cubic RhLi4F7 in F-43m by r2SCAN => decomposition energy per F2 released 4.87 eV per molecule, first-stage gravimetric F2 release capacity 21.6 %
tetragonal PbGeF8 in I41/amd by r2SCAN => decomposition energy per F2 released 1.46 eV per molecule, first-stage gravimetric F2 release capacity 8.8 %
RaFeF6 in C2/m by r²SCAN+U => decomposition energy per F2 released 1.82 eV per molecule, first-stage gravimetric F2 release capacity 4.8 %
tetragonal AgBaF4 in I4/mcm by r2SCAN => decomposition energy per F2 released 3.43 eV per molecule, first-stage gravimetric F2 release capacity 3.9 %
AgF3 in P6322 by r2SCAN => decomposition energy per F2 released 1.33 eV per molecule, first-stage gravimetric F2 release capacity 11.5 %
rhombohedral FeCsF6 in R-3, species: F2, start: crystal by r2SCAN => decomposition energy per F2 released 2.21 eV per molecule, first-stage gravimetric F2 release capacity 6.3 %
K2CrF6 in P-3m1 by r²SCAN+rVV10 => decomposition energy per F2 released 4.48 eV per molecule, first-stage gravimetric F2 release capacity 7.8 %
rhombohedral barium hexafluoroplumbate(IV) (BaPbF6) in R-3m by r2SCAN => decomposition energy per F2 released 2.97 eV per molecule, first-stage gravimetric F2 release capacity 2.8 %
rhombohedral CoCdF6 in R-3 by r²SCAN+U => decomposition energy per F2 released 0.57 eV per molecule, first-stage gravimetric F2 release capacity 6.7 %
rhombohedral potassium hexafluorovanadate(V) (KVF6) in R-3 by r²SCAN+U => decomposition energy per F2 released 3.93 eV per molecule, first-stage gravimetric F2 release capacity 9.3 %
tetragonal AgRbF4 in I4/mcm by r2SCAN => decomposition energy per F2 released 2.38 eV per molecule, first-stage gravimetric F2 release capacity 7.1 %
orthorhombic MgBiF7 in Imma by r2SCAN => decomposition energy per F2 released 1.31 eV per molecule, first-stage gravimetric F2 release capacity 10.4 %